{"compound": "fluorine-terminated m-ZrO2(-111) with a F surface density of 18.0 nm⁻²", "system": "reaction Zr* + 4 F* + 2 HNMe2(g) → Zr vacancy + ZrF2(NMe2)2(g) + 2 HF(g) at a top Zr atom (originally bonded to 6 F; already out on the surface, 6.4 Å from its lattice site), in a rebuilt form of the surface, 1.33 nm² cell", "method": "r2SCAN+rVV10", "remark": "this method missed its lab check on which materials etch; the surface has many rebuilt forms, and lower ones may exist; the surface is metastable, as it has a lower form", "energy change of the overall reaction per etched atom [eV]": 4.85}